Calculated properties

crystal, symmetry, case, theory, unit cell dimension a [Å], unit-cell parameter b [Å], cell parameter along the c axis [Å], crystallographic density Dx [g/cc], nearest-neighbor distance averaged over all atoms [Å], shortest center-to-vertex distance in the Se coordination polyhedron [Å]
Pb4S3Se3Sn2, Cm, (100) in-plane biaxial strain of -1%, HSE06, 22.35, 4.209, 7.405, 7.054, 2.831, 2.791